Calculated properties

Compound; Case; Method; Remark; top-minus-bottom electron barrier asymmetry at D = 0, expressed as a voltage [V]
T-phase (P4mm) PbTiO3 (001) layer between two grounded Pt (001) contacts; 16 cation planes thick, ending in TiO2 below and PbO above, fcc Pt strained to fit the film, abrupt single-domain model; r²SCAN+rVV10; "not checked against measurements; a band edge is near the Fermi level in r2SCAN+rVV10, so carriers may spill into the film; such voltages were far off in lab checks, mostly with the wrong sign"; 0.60
wurtzite Al0.67Sc0.33N(0001) thin-film capacitor with its top and bottom Al(111) electrodes shorted together; 8 cation planes thick, ordered alloy with zigzag chains of the rarer cation, fcc Al strained to fit the film, abrupt single-domain model, with 1/3 N removed for each outermost cation at its top interface; TASK on r²SCAN+rVV10 geometries; "not checked against measurements; an electrode reconstructed; such voltages were far off in lab checks, mostly with the wrong sign"; -0.37
a shorted capacitor of tetragonal (P4mm) PbTiO3 (001) between TiN(001) electrodes; 16 cation planes thick, ending in TiO2 below and PbO above, rock-salt TiN strained to fit the film, abrupt single-domain model; PBEsol on r²SCAN+rVV10 geometries; "not checked against measurements; the electrode is strained by up to 8.1%; sensitive to the k-mesh; carriers spilled into the film in r2SCAN+rVV10, so barriers and fields reflect a pinned band edge, not the interface; such voltages were far off in lab checks, mostly with the wrong sign"; 0.03
MFM capacitor at V = 0 (film: Pca21 Hf0.5Zr0.5O2 (001), both electrodes: Mo (110)); 8 cation planes thick, ordered alloy, bcc Mo strained to fit the film, abrupt single-domain model, polarization counted from cubic fluorite, with 1/2 O added and 1/2 H added for each outermost cation at its top interface; TASK on r²SCAN+rVV10 geometries; "not checked against measurements; such voltages were far off in lab checks, mostly with the wrong sign"; 0.17